Calculated properties

Ti9O2N4 [#165], (0001) facet, N-terminated, with 3 Ti and N beneath by r2SCAN -> work function φ 4.74 eV
NaGe6As6 [#12], (001) facet, terminated by a half layer of Na, with As beneath by r2SCAN -> work function φ 2.67 eV
TbIrSi [#62], (100) facet, Ir-terminated, with Si beneath by r2SCAN -> work function φ 5.10 eV
MgRh6Al5 [Immm], (001) surface, ending in MgRh2Al over Rh2Al2 by r2SCAN -> work function φ 4.41 eV
Ca2Pd2Sb [#15], (110) facet, Pd-terminated, with Ca beneath by r2SCAN -> work function φ 3.62 eV
BiAlIrO6 [P-31c], (10-10) surface, ending in Al (out of AlIr) over half a plane of O, half a plane of O, Ir (out of AlIr) and Bi2O4 by r2SCAN -> work function φ 6.19 eV
CaAuBi [F-43m], (100) surface, ending in half a plane of Au over CaBi by r²SCAN+rVV10 -> work function φ 3.65 eV
TaNiGa [#216], (100) facet, Ni-terminated, with TaGa beneath by r2SCAN -> work function φ 4.40 eV
LiGe [I41/amd], (103) surface, ending in Li2Ge over Ge and LiGe by r2SCAN -> work function φ 3.37 eV
BaAu [#62], (001) facet, BaAu-terminated, with BaAu beneath by r2SCAN -> work function φ 2.27 eV
YAg2Zn3 [P6/mmm], (10-11) surface, ending in Ag over Zn by r2SCAN -> work function φ 4.10 eV
Ti4C3N [#166], (01-12) facet, terminated by a half layer of CN, with 2 Ti beneath by r2SCAN -> work function φ 4.40 eV
Y4Ni3Cu [#25], (010) facet, Y2Ni2-terminated, with Y2NiCu beneath by r2SCAN -> work function φ 3.25 eV
YB2C2 [#127], (101) facet, Y-terminated, with BC beneath by r2SCAN -> work function φ 2.59 eV
Sc3Rh4Zn [#166], (0001) facet, terminated by a half layer of Zn, with Rh beneath by r2SCAN -> work function φ 4.23 eV
SrCoZn2Ga [P4/mmm], (100) surface, ending in CoZnGa over SrZn by r2SCAN -> work function φ 4.64 eV
Sr2Rh4GaSb3 [P-4m2], (100) surface, ending in SrRh2Sb2 over SrRh2GaSb by r2SCAN -> work function φ 3.90 eV
Sc3InO [#221], (110) facet, terminated by 2 Sc, with ScInO beneath by r2SCAN -> work function φ 3.00 eV
Nb4VS8 [#194], (0001) facet, terminated by 4 S, with 4 Nb beneath by r2SCAN -> work function φ 6.16 eV
Sc5AsTe5 [C2/m], (001) surface, ending in Te over Sc and Te by r²SCAN+rVV10 -> work function φ 3.28 eV
SrPtSi [#198], (100) facet, Si-terminated, with Sr beneath by r2SCAN -> work function φ 3.37 eV
Ta3S5 [#1], (001) facet, Ta-terminated, with S and S beneath by r2SCAN -> work function φ 4.46 eV
antifluorite Rh2P, (111) facet, Rh-terminated, with P beneath by r2SCAN -> work function φ 4.69 eV
Sc6Pd7Al16 [#225], (100) facet, terminated by 4 Al, with Sc4Pd3 beneath by r2SCAN -> work function φ 4.23 eV
CaAgBi [P63mc], (10-10) surface, ending in half a plane of Ca over AgBi by r²SCAN+rVV10 -> work function φ 2.36 eV
ThCr2Si2-type PrCo2P2, (103) facet, Co-terminated, with P beneath by r2SCAN -> work function φ 3.79 eV
YAuGe [#186], (10-12) facet, terminated by a half layer of Au, with Ge and 2 Y beneath by r2SCAN -> work function φ 3.53 eV
weberite-type Ag2Te2O7, (110) facet, O-terminated, with 2 O beneath by r2SCAN -> work function φ 5.91 eV
Li2AgPb [F-43m], (111) surface, ending in half a plane of Li over Ag by r2SCAN -> work function φ 3.38 eV
Y3Zn4Si4 [#71], (114) facet, Si-terminated, with Si and Zn beneath by r2SCAN -> work function φ 4.11 eV
IrVO5 [#15], (110) facet, terminated by a half layer of O, with V, O, a half layer of O and O beneath by r2SCAN -> work function φ 7.89 eV
SrRuO3 [#8], (20-1) facet, Sr-terminated, with O beneath by r2SCAN -> work function φ 2.50 eV [experiment: SrRuO3 (perovskite, Pnma): work function 5.2 eV]